Computed values

Task: estimate the DFT-HSE06 result for V3B4 (space group Immm) (+3% uniaxial strain parallel to [001]).
Answer: density of states within about 0.2 eV of the Fermi level 0.281 states/eV per atom

Q: What does DFT (LDA) give for Cu2CdCl4 (space group I-42m)?
A: The calculated band gap is 0.6 eV.

Task: estimate the DFT-r2SCAN result for BaSr5O6 (space group C2/m).
Answer: volume 18 Å³/atom

Q: What does optB86b-vdW give for Au2Ag2Sn (space group C2/c)?
A: The density of states within about 0.2 eV of the Fermi level is 0.287 states/eV per atom.

Q: What does MACE-MPA-0 (machine-learned potential) give for YBiO2Te (space group P21/m)?
A: The bulk modulus is 58 GPa.

Q: What does revTPSS give for Zr6CN5 (space group C2/m) (+2% uniaxial strain parallel to [010])?
A: The density of states within about 0.4 eV of the Fermi level is 0.287 states/eV per atom.

Task: estimate the PET-OMat-S (machine-learned potential) result for CrMoSi2C4 (space group P3m1).
Answer: bulk modulus 187 GPa

Q: What does MS0 give for Al3B2As5 (space group Imm2)?
A: The volume is 19 Å³/atom.

Task: estimate the mTASK result for Hf7Si (space group I4/mmm).
Answer: reflectance at 589 nm 55.50 %, refractive index at 589 nm 2.753, extinction coefficient at 589 nm 3.266, refractive index at 193 nm 1.732 and extinction coefficient at 193 nm 2.521

Task: estimate the vdW-DF-C09 result for Ba3CaSn2O9 (space group P-3m1) (remark: doubtful: it includes the strain energy of another functional's geometry).
Answer: energy of formation -2.4 eV/atom

Q: What does PET-OMat-S (machine-learned potential) give for Zr2Sn (space group I4/mcm)?
A: The bulk modulus is 107 GPa.

Task: estimate the GFN1-xTB (tight binding) result for WZrS4 (space group Cmm2) (remark: doubtful: it relaxed to a cell whose proportions differ from the given one's by over 8%; without LO-TO splitting).
Answer: top optical phonon 369 cm-1

Task: estimate the PET-OMAD-S (machine-learned potential) result for ScBiS3 (space group R3c) (remark: without LO-TO splitting).
Answer: top optical phonon 331 cm-1

Task: estimate the PET-OMat-S (machine-learned potential) result for MoMnFeZn (space group F-43m).
Answer: volume 13 Å³/atom

Task: estimate the DFT-HSE06 result for IrPtNi4Al6 (space group I4mm).
Answer: volume 13 Å³/atom

Task: estimate the r2SCAN+D3(BJ) result for C8H8Sb2Se2 (space group C2/c) (at 3 GPa).
Answer: density of states within about 0.4 eV of the Fermi level 0.156 states/eV per atom